Calculated properties

m-HfO₂, V_O–V_O pair, charge +1, spin 1/2, on the O site with 4 Hf at a mean 2.20 Å and the O site with 3 Hf at a mean 2.08 Å, about C1 symmetry, nucleus: Hf with 5 O at 2.03 to 2.23 Å, 3.43 Å from the atom with the most spin
functional: DD-PBE0 on HSE06 geometries
remark: hardly checked against measurements for such a metal; the orbital term is left out, and may be large; the isotropic part lacks core polarization
A_iso(¹⁷⁷Hf): -14.9 MHz
axial part (A∥ − A_iso)/2 of the ¹⁷⁷Hf hyperfine tensor: 8.65 MHz